compound  space group  method  Bader partial charge averaged over La sites [e]  Bader partial charge averaged over Cd sites [e]  Bader partial charge averaged over As sites [e]  Bader partial charge averaged over P sites [e]  Bader partial charge averaged over O sites [e]
tetragonal Cd₂La₂AsPO₂  P4mm  r2SCAN meta-GGA  2.04  0.46  -1.10  -1.18  -1.35